According to DFT-PBEsol, Be2Zn3SSe4 (Imm2) has a formation enthalpy of -0.73 eV per atom.